Computed values

a collision-limit estimate on r²SCAN-D4//PBE0-D3(BJ) predicts that the gas-phase reaction SiMe(NH2)3 → SiMe(NH2)2 + NH2 (remark: not checked against measurements) has an upper limit of log10 k∞ (k∞ in s⁻¹) at 200 °C of -28.8, an upper limit of log10 k∞ (k∞ in s⁻¹) at 300 °C of -20.4 and an upper limit of log10 k∞ (k∞ in s⁻¹) at 400 °C of -14.5.